DFT results

Calculations on AlAg2Pd2(1 1 0) (#139) (8.2 Å film) with HSEsol yield a calculated energy gap of 0.00 eV.

Calculations on RuBe2(10-10) (#194) (11.2 Å film) with HSE03 yield a calculated energy gap of 0.00 eV. In the lab, bulk RuBe2 (phase not stated) shows a band gap of 0 eV (a metal, no gap).

Calculations on NiRhRu4(11-20) (#156) (4.0 Å film) with r2SCAN+rVV10 yield a calculated energy gap of 0.00 eV.

With r2SCAN+SOC, we obtain for Au4Ca3Ge2(1 1 0) (#12) (8.2 Å film) a calculated energy gap of 0.00 eV.

Calculations on IrZrP(10-10) (#189) (16.6 Å film) with PBEsol yield a calculated energy gap of 0.00 eV.

With HSEsol, we obtain for a two-dimensional structure of AlGaS3 (#36) (2 layers) a calculated energy gap of 3.69 eV.

Calculations on NiCoAs(1 1 0) (#216) (3.8 Å film) with HSE03 yield a calculated energy gap of 0.00 eV.

With WC, we obtain for Al4Ag5 (#139) a calculated energy gap of 0.00 eV.

With HISS, we obtain for AlPt3Fe2(0 1 0) (#65) (17.5 Å film) a calculated energy gap of 0.00 eV.

With HSE12, we obtain for CoAsO4(1 1 0) (#74) (6.0 Å film) a calculated energy gap of 4.19 eV.

Calculations on the (11-20) surface of Mg3La2Zn3 (R3m) (12.5 Å film) with WC yield a calculated energy gap of 0.00 eV.

Calculations on WPd3 (I4/mmm) with HSE06 yield a calculated energy gap of 0.00 eV.